PET-OMAD-S (machine-learned potential) predicts that Hf3TiBi2P2 [P3m1, #156] has a G_VRH of 59.39 GPa, a Young's modulus (Voigt–Reuss–Hill average) of 151.9 GPa, an elastic stiffness constant C11 of 168.0 GPa, an elastic stiffness constant C12 of 73.85 GPa, an elastic stiffness constant C13 of 95.64 GPa and an elastic stiffness constant C33 of 167.1 GPa.
PET-OMAD-S+D3(BJ) (machine-learned potential) predicts that Al2SSe2 [C2/m, #12] has a G_VRH of 23.16 GPa, a Young's modulus (Voigt–Reuss–Hill average) of 57.31 GPa, a ΔE (vs. Imm2 phase) of -13.24 meV/atom and a Poisson's ratio (Hill) of 0.237.
PET-MAD-S 1.6 (machine-learned potential) gives RuCu4 [I4/mmm] a G_VRH of 59.11 GPa, a Young's modulus (Voigt–Reuss–Hill average) of 158.1 GPa, an elastic stiffness constant C11 of 226.1 GPa, an elastic stiffness constant C12 of 151.7 GPa, an elastic stiffness constant C13 of 129.2 GPa and an elastic stiffness constant C33 of 193.6 GPa.
DFT-PBEsol gives BaAg2HfSe3S [P1, #1] a G_VRH of 13.08 GPa, a Young's modulus (Voigt–Reuss–Hill average) of 35.05 GPa, a highest zone-center phonon frequency of the computed cell of 353.0 cm-1, a Poisson's ratio (Hill) of 0.340, an aggregate compressional wave velocity V_P of 2.925 km s⁻¹ and an aggregate shear-wave velocity V_S of 1.440 km s⁻¹.
PET-MAD-S 1.6 (machine-learned potential) predicts that CdZn3SeTeS2 [Amm2, #38] has a G_VRH of 25.27 GPa, a Young's modulus (Voigt–Reuss–Hill average) of 66.32 GPa, a highest zone-center phonon frequency of the computed cell of 291.6 cm-1, a CdZn3SeTe3–CdZn3SeS3 mixing energy (Amm2 endmembers as reference) of 5.909 meV/atom, a Poisson's ratio (Hill) of 0.312 and an aggregate compressional wave velocity V_P of 4.289 km s⁻¹.
MACE-MPA-0 (machine-learned potential) gives PbCd2SSe2 [P3m1, #156] a G_VRH of 20.32 GPa, a Young's modulus (Voigt–Reuss–Hill average) of 54.03 GPa, an elastic stiffness constant C11 of 77.30 GPa, an elastic stiffness constant C12 of 41.56 GPa, an elastic stiffness constant C13 of 38.74 GPa and an elastic stiffness constant C33 of 82.75 GPa.
SevenNet-0 (machine-learned potential) gives BeHgCdSe3 [Imm2, #44] a G_VRH of 15.72 GPa, a Young's modulus (Voigt–Reuss–Hill average) of 42.91 GPa, a Poisson's ratio (Hill) of 0.365, an aggregate compressional wave velocity V_P of 3.481 km s⁻¹, an aggregate shear-wave velocity V_S of 1.605 km s⁻¹ and a θ_D from elastic constants of 183.3 K.
GFN1-xTB (tight binding) predicts that Cu2HgCl2Br2 [C2, #5] has a G_VRH of 7.22 GPa, a Young's modulus (Voigt–Reuss–Hill average) of 18.71 GPa, a Poisson's ratio (Hill) of 0.295, an aggregate compressional wave velocity V_P of 2.258 km s⁻¹ and an aggregate shear-wave velocity V_S of 1.217 km s⁻¹.
DFT-PBEsol gives BaPdO3 [P6_3mc, #186] a G_VRH of 28.09 GPa, a Young's modulus (Voigt–Reuss–Hill average) of 74.23 GPa, an elastic stiffness constant C11 of 118.9 GPa, an elastic stiffness constant C12 of 42.68 GPa and an elastic stiffness constant C13 of 27.71 GPa.
DFT-PBEsol gives BaSnBiTaO6 [Cm, #8] a G_VRH of 26.99 GPa, a Young's modulus (Voigt–Reuss–Hill average) of 73.42 GPa, a Poisson's ratio (Hill) of 0.360, an aggregate compressional wave velocity V_P of 3.978 km s⁻¹ and an aggregate shear-wave velocity V_S of 1.861 km s⁻¹.
SevenNet-0 (machine-learned potential) predicts that PbScO2F [P21/m] has a G_VRH of 19.87 GPa, a Young's modulus (Voigt–Reuss–Hill average) of 49.18 GPa, a Poisson's ratio (Hill) of 0.238, an aggregate compressional wave velocity V_P of 3.079 km s⁻¹, an aggregate shear-wave velocity V_S of 1.806 km s⁻¹ and a θ_D from elastic constants of 234.0 K.
SevenNet-l3i5 (machine-learned potential) predicts that Ba2AgAsO6 [I4/m, #87] (remark: doubtful: it relaxed to a cell whose proportions differ from the given one's by over 8%) has a G_VRH of 44.82 GPa, a Young's modulus (Voigt–Reuss–Hill average) of 119.1 GPa, a Poisson's ratio (Hill) of 0.328, an aggregate compressional wave velocity V_P of 5.162 km s⁻¹, an aggregate shear-wave velocity V_S of 2.611 km s⁻¹ and a θ_D from elastic constants of 361.8 K.